Al2 Ni1 Ru1 in P4/mmm, #123 was studied in PW91, where its C$_{13}$ equals 122.5 GPa, its C$_{33}$ equals 318.9 GPa and its C$_{44}$ equals 112.8 GPa. Within PBEsol, Na1 O2 Pb1 in P4/mmm, #123 is found to have a C$_{13}$ of 42.41 GPa, a C$_{33}$ of 310.5 GPa, a C$_{44}$ of 49.71 GPa, a Poisson's ratio (Hill) of 0.270, a v$_{L}$ (polycrystal) of 4.741 km s⁻¹ and a shear sound speed (polycrystalline) of 2.660 km s⁻¹. Within GFN1-xTB (tight binding), C5 Pb1 Si4 in R3m, #160 is found to have a C$_{13}$ of 76.48 GPa, a C$_{33}$ of 393.4 GPa, a C$_{44}$ of 92.50 GPa, a Poisson's ratio (Hill) of 0.240, a v$_{L}$ (polycrystal) of 8.053 km s⁻¹ and a shear sound speed (polycrystalline) of 4.712 km s⁻¹. hexagonal MoP was studied in PBE, where its C$_{13}$ equals 148.9 GPa, its C$_{33}$ equals 473.2 GPa, its C$_{44}$ equals 166.7 GPa, its Poisson's ratio (Hill) equals 0.243, its v$_{L}$ (polycrystal) equals 7.388 km s⁻¹ and its shear sound speed (polycrystalline) equals 4.302 km s⁻¹. InGa3Se3S in P3m1 was studied in PBE+D3(BJ), where its C$_{13}$ equals 11.64 GPa, its C$_{33}$ equals 35.38 GPa and its C$_{44}$ equals 9.77 GPa. Within r2SCAN, Al3 As1 P2 in P3m1, #156 is found to have a C$_{13}$ of 42.53 GPa, a C$_{33}$ of 171.2 GPa and a C$_{44}$ of 43.52 GPa. Within PBEsol, YAlN2 in P3m1 is found to have a C$_{13}$ of 113.8 GPa, a C$_{33}$ of 206.1 GPa, a C$_{44}$ of 35.06 GPa, a Poisson's ratio (Hill) of 0.360, a v$_{L}$ (polycrystal) of 6.779 km s⁻¹ and a shear sound speed (polycrystalline) of 3.167 km s⁻¹. Within PBE, Be3 S1 Se3 Zn1 in R3m, #160 is found to have a C$_{13}$ of 36.01 GPa, a C$_{33}$ of 151.1 GPa, a C$_{44}$ of 41.39 GPa, a Poisson's ratio (Hill) of 0.241, a v$_{L}$ (polycrystal) of 5.705 km s⁻¹ and a shear sound speed (polycrystalline) of 3.332 km s⁻¹. Within PBEsol, ordered Nb$_{0.5}$Ta$_{0.5}$C in P4/mmm, #123 is found to have a C$_{13}$ of 151.1 GPa, a C$_{33}$ of 704.5 GPa, a C$_{44}$ of 170.6 GPa, a Poisson's ratio (Hill) of 0.241, a v$_{L}$ (polycrystal) of 7.375 km s⁻¹ and a shear sound speed (polycrystalline) of 4.310 km s⁻¹. Within PBE, ordered Al$_{1.5}$Ga$_{0.5}$S$_{3}$ in R3, #146 is found to have a C$_{13}$ of 50.06 GPa, a C$_{33}$ of 168.9 GPa, a C$_{44}$ of 38.35 GPa, a Poisson's ratio (Hill) of 0.287, a v$_{L}$ (polycrystal) of 6.950 km s⁻¹ and a shear sound speed (polycrystalline) of 3.797 km s⁻¹. Within PBEsol, InScO3 in R-3c is found to have a C$_{13}$ of 92.24 GPa, a C$_{33}$ of 184.3 GPa, a C$_{44}$ of 63.78 GPa, a Poisson's ratio (Hill) of 0.338, a v$_{L}$ (polycrystal) of 6.391 km s⁻¹ and a shear sound speed (polycrystalline) of 3.162 km s⁻¹. Ag2 Ni1 Zn1 in P4/mmm, #123 was studied in PBEsol, where its C$_{13}$ equals 119.1 GPa, its C$_{33}$ equals 175.8 GPa, its C$_{44}$ equals 78.00 GPa, its Poisson's ratio (Hill) equals 0.331, its v$_{L}$ (polycrystal) equals 4.625 km s⁻¹ and its shear sound speed (polycrystalline) equals 2.325 km s⁻¹. Within PBE, GaTaC2 in P63mc is found to have a C$_{13}$ of 85.60 GPa, a C$_{33}$ of 259.0 GPa, a C$_{44}$ of 41.86 GPa, a Poisson's ratio (Hill) of 0.325, a v$_{L}$ (polycrystal) of 5.399 km s⁻¹ and a shear sound speed (polycrystalline) of 2.748 km s⁻¹. Al2SeS in P-6m2 was studied in PBE+D3(BJ), where its C$_{13}$ equals 9.54 GPa, its C$_{33}$ equals 37.31 GPa, its C$_{44}$ equals 8.54 GPa and its Poisson's ratio (Hill) equals 0.251. Within r2SCAN, Ge1 Hf1 O4 in P$\bar{4}$2$_{1}$m, #113 is found to have a C$_{13}$ of 162.5 GPa, a C$_{33}$ of 507.8 GPa, a C$_{44}$ of 126.8 GPa, a Poisson's ratio (Hill) of 0.275, a v$_{L}$ (polycrystal) of 7.061 km s⁻¹ and a shear sound speed (polycrystalline) of 3.932 km s⁻¹. NiAs-type TiAs (NiAs-type before relaxation) was studied in PBE, where its C$_{13}$ equals 104.0 GPa, its C$_{33}$ equals 193.1 GPa, its C$_{44}$ equals 113.9 GPa, its energy per atom referenced to the P63/mmc structure equals 13.95 meV per atom, its Poisson's ratio (Hill) equals 0.267 and its v$_{L}$ (polycrystal) equals 5.927 km s⁻¹. Within rev-vdW-DF2, CdH2O2 in P-3m1 is found to have a C$_{13}$ of 23.13 GPa, a C$_{33}$ of 54.95 GPa, a C$_{44}$ of 18.72 GPa and a Poisson's ratio (Hill) of 0.287. Within PBEsol, LiInS2 in P3m1 is found to have a C$_{13}$ of 19.99 GPa, a C$_{33}$ of 49.59 GPa, a C$_{44}$ of 10.13 GPa, a Poisson's ratio (Hill) of 0.327, a v$_{L}$ (polycrystal) of 4.024 km s⁻¹ and a shear sound speed (polycrystalline) of 2.039 km s⁻¹. Within PBEsol, Mg1 Se2 Sr1 in R$\bar{3}$m, #166 is found to have a C$_{13}$ of 35.47 GPa, a C$_{33}$ of 94.01 GPa and a C$_{44}$ of 35.04 GPa. Bi2 Ga1 In1 O6 in P$\bar{6}$m2, #187 was studied in PBEsol, where its C$_{13}$ equals 127.4 GPa, its C$_{33}$ equals 194.5 GPa and its C$_{44}$ equals 67.59 GPa. Within BLYP, Ag2 Mg1 S4 Si1 in I$\bar{4}$, #82 is found to have a C$_{13}$ of 43.46 GPa, a C$_{33}$ of 62.18 GPa and a C$_{44}$ of 21.44 GPa. Al2 In1 N4 Sc1 in P3m1, #156 was studied in PBEsol, where its C$_{13}$ equals 115.9 GPa, its C$_{33}$ equals 260.1 GPa, its C$_{44}$ equals 49.02 GPa, its Poisson's ratio (Hill) equals 0.330, its v$_{L}$ (polycrystal) equals 7.481 km s⁻¹ and its shear sound speed (polycrystalline) equals 3.771 km s⁻¹. Al2AsSb in R3m was studied in PBE+D3(BJ), where its C$_{13}$ equals 31.06 GPa, its C$_{33}$ equals 122.8 GPa and its C$_{44}$ equals 30.78 GPa. Within PBE, As2 Ga7 P5 in R3m, #160 is found to have a C$_{13}$ of 31.42 GPa, a C$_{33}$ of 153.5 GPa, a C$_{44}$ of 42.70 GPa, a Poisson's ratio (Hill) of 0.227, a calculated Vickers hardness (empirical relation) of 7.251 GPa and a v$_{L}$ (polycrystal) of 5.592 km s⁻¹. dhcp Ag was studied in PBEsol, where its C$_{13}$ equals 84.09 GPa, its C$_{33}$ equals 193.1 GPa and its C$_{44}$ equals 31.86 GPa. Within PBEsol, Al4PAs2Sb in P3m1 (on the lattice of Ga4PAs2Sb) is found to have a C$_{13}$ of 38.20 GPa, a C$_{33}$ of 146.4 GPa, a C$_{44}$ of 28.40 GPa, a Poisson's ratio (Hill) of 0.287, a v$_{L}$ (polycrystal) of 5.746 km s⁻¹ and a shear sound speed (polycrystalline) of 3.142 km s⁻¹. Within r2SCAN, Ge1 Si11 in R3, #146 is found to have a C$_{13}$ of 34.35 GPa, a C$_{33}$ of 223.0 GPa and a C$_{44}$ of 53.15 GPa. Within PBEsol, Ni1 Ru2 Zn1 in P4/mmm, #123 is found to have a C$_{13}$ of 210.2 GPa, a C$_{33}$ of 275.1 GPa, a C$_{44}$ of 130.2 GPa, a Poisson's ratio (Hill) of 0.393, a v$_{L}$ (polycrystal) of 5.442 km s⁻¹ and a shear sound speed (polycrystalline) of 2.284 km s⁻¹. Within optB88-vdW, Janus SnSSe is found to have a C$_{13}$ of 17.72 GPa, a C$_{33}$ of 30.36 GPa, a C$_{44}$ of 10.15 GPa and a Poisson's ratio (Hill) of 0.264. Within PBEsol, Al1 Ga1 Se4 Zn1 in I$\bar{4}$, #82 is found to have a C$_{13}$ of 33.21 GPa, a C$_{33}$ of 67.54 GPa, a C$_{44}$ of 36.12 GPa, a Poisson's ratio (Hill) of 0.247, a v$_{L}$ (polycrystal) of 3.993 km s⁻¹ and a shear sound speed (polycrystalline) of 2.315 km s⁻¹. Within LDA, Sb3 Sc1 Se4 Te2 in R3m, #160 is found to have a C$_{13}$ of 24.58 GPa, a C$_{33}$ of 51.89 GPa, a C$_{44}$ of 24.85 GPa and a Poisson's ratio (Hill) of 0.249. Within r2SCAN, Al1 Ga2 Lu1 O6 in R3, #146 is found to have a C$_{13}$ of 109.7 GPa, a C$_{33}$ of 292.7 GPa, a C$_{44}$ of 83.42 GPa, a Poisson's ratio (Hill) of 0.302, a v$_{L}$ (polycrystal) of 6.696 km s⁻¹ and a shear sound speed (polycrystalline) of 3.567 km s⁻¹.